- niobium dioxide (NbO2) (Fm-3m, no. 225): PBEsol+DMFT max. long-lived d moment (PM state) 0.897 Bohr magnetons, largest unscreened (instantaneous) d-shell local moment 1.481 Bohr magnetons
- C10H8N2S (P-1), at 1.5 GPa: rVV10 (remark: doubtful) directional harmonic mean hole mass ⟨1/mh*⟩⁻¹ 2.929 m_e
- C13H10N4O5 (C2, no. 5), 0.5 GPa: r²SCAN+D3(BJ) (remark: doubtful: the k-points may have missed a band edge, or a crossing of bands) electron effective mass m* 3.90 m_e
- MgGeZn2O4 (I-42m, no. 121): PBEsol+U theoretical energy band gap 1.27 eV
- calcium samarium palladium arsenide (CaSmPd2As2) (P-3m1, no. 164): PET-OMat-S (machine-learned potential) C44 26.59 GPa, ν (Hill average) 0.344, longitudinal sound velocity vl (polycrystalline) 3.998 km/s, aggregate shear-wave velocity VS 1.948 km/s, Debye temperature from elastic wave velocities 233.8 K
- WTiS4 (P-6m2): rev-vdW-DF2 near-Fermi-level density of states (DOS, window half-width ≈ 0.2 eV) 0.286 states/eV per atom, modulus of rigidity (Hill average) 30.50 GPa, polycrystalline Young's modulus (Hill) 76.88 GPa, C11 191.4 GPa, C12 58.67 GPa, C13 9.87 GPa
- Ti2WHf3 (P4/mmm): GGA-PBEsol near-Fermi-level density of states (DOS, window half-width ≈ 0.2 eV) 1.871 states/eV per atom
- niobium vanadium oxide (NbVO5) (P4/nmm, no. 129): HSE06+BSE binding energy Eb of the lowest-energy direct exciton 0.581 eV
- BeAu2GeO4 (I-4, no. 82): HSE (remark: doubtful) theoretical energy band gap 0.49 eV
- W4NiGaS8 (F-43m): GGA-PBEsol near-Fermi-level density of states (DOS, window half-width ≈ 0.4 eV) 0.440 states/eV per atom, modulus of rigidity (Hill average) 41.13 GPa, polycrystalline Young's modulus (Hill) 112.9 GPa, C11 194.6 GPa, C12 124.4 GPa, C44 45.74 GPa
- Au3GeS4 (Pmn21, no. 31): LDA (remark: doubtful: it includes the strain energy of another functional's geometry) enthalpy of formation -0.01 eV atom⁻¹
- boron monoselenide (BSe) (Fm-3m, no. 225): HSE theoretical energy band gap 0.00 eV
- C5N4 (R3c, no. 161), +2.25% [1-100]/[11-20] shear strain: HSE06+BSE binding energy Eb of the lowest-energy direct exciton 3.277 eV, energy of the first bright exciton 5.415 eV, n at 589 nm including e–h interaction 1.665
- zirconium tin carbide MAX phase (P63/mmc, no. 194): MACE-MPA-0 (machine-learned potential) C44 100.3 GPa, ν (Hill average) 0.250, longitudinal sound velocity vl (polycrystalline) 6.249 km/s, aggregate shear-wave velocity VS 3.607 km/s, Debye temperature from elastic wave velocities 455.4 K
- Rb2PdF3I (Amm2, no. 38): r²SCAN (remark: doubtful) directional harmonic mean hole mass ⟨1/mh*⟩⁻¹ 0.963 m_e
- manganese(III) oxide (Mn2O3) (R-3, no. 148), -2% biaxial strain parallel to (0001): SevenNet-l3i5 (machine-learned potential) (remark: doubtful; without LO-TO splitting) top zone-centre optical mode 585 1/cm
- lead mercury tin telluride (Pb2HgSnTe4) (P2/m, no. 10): N12 atomic volume 31.9 Å3/atom
- Sr-Mg-Pd compound SrMg2Pd (Cmcm, no. 63): GGA-PBEsol reflectivity R(λ = 589 nm) 67.36 %, 589 nm refractive index 1.398, absorption index k at 589 nm 3.374, 193 nm refractive index 0.741, absorption index k at 193 nm 1.070
- TcCuF6 (R-3): PET-MAD-S 1.6 (machine-learned potential) (remark: without LO-TO splitting) top zone-centre optical mode 545 1/cm
- C16H16N2S4 (P-1, no. 2): HSE06+D3(BJ) theoretical energy band gap 2.90 eV
- hafnium gallium silicide (Hf2GaSi2) (Immm, no. 71): PET-OMat-S (machine-learned potential) enthalpy of formation -0.57 eV atom⁻¹
- KScBi2O6 (R3), R3 order with 38% unlike pairs: HSE energy relative to the R3 ordering with 100% unlike pairs -7.654 meV atom⁻¹
- Mn-Ir compound Mn3Ir (Pm-3m, no. 221): r²SCAN+SOC net magnetic moment μ 3.13 μB per atom
- lithium metathiogermanate (Li2GeS3) (Imm2, no. 44): MS-PBEl theoretical energy band gap 1.68 eV